Simulation summary

We ran r²SCAN with HSE06 band edges on interstitial P in beta-Ga2O3 (C2/m) (remark: a lower state may be missing; an unsure finite-size correction; the host's gap may be too narrow) and found that its transition level above valence band (+5/+3) is 2.65 eV, its transition level below conduction band (+5/+3) is 1.55 eV, its transition level above valence band (+3/+1) is 3.14 eV and its transition level below conduction band (+3/+1) is 1.06 eV.

We ran r²SCAN+rVV10 on interstitial Sn inside the layer in free-standing monolayer 1T-SnSe2 (remark: a shallow level, mostly set by the cell's size; depends on the cell's size; the same atoms are lower as another defect; such values missed their lab check) and found that its transition level above valence band (+2/+1) is 0.21 eV, its transition level below conduction band (+2/+1) is 0.90 eV and its transition level relative to the vacuum level (+2/+1) is -6.13 eV.

When interstitial P in zinc-blende InAs (F-43m) is calculated with r²SCAN+rVV10 with HSE06 band edges + a hydrogenic model with r²SCAN's band mass (remark: a lower state may be missing; spin-orbit coupling matters here, and is left out; this method missed its lab check), the transition level above valence band (+1/0) is 0.42 eV and the transition level below conduction band (+1/0) is 0.00 eV.

We ran r²SCAN+rVV10 + spin-orbit coupling on OH-substituted 1T-HfSe₂ single layer, OH on the Se sublattice, free-standing (remark: such values missed their lab check) and found that its transition level above valence band (+1/-1) is 0.64 eV, its transition level below conduction band (+1/-1) is 0.15 eV and its transition level relative to the vacuum level (+1/-1) is -5.08 eV.